Al3In3PAs5 in P1, triclinic by B3LYP (remark: doubtful: it includes the strain energy of another functional's geometry) => energy of mixing from In6PAs5 and Al6PAs5 in the R3 structure 14.75 meV/atom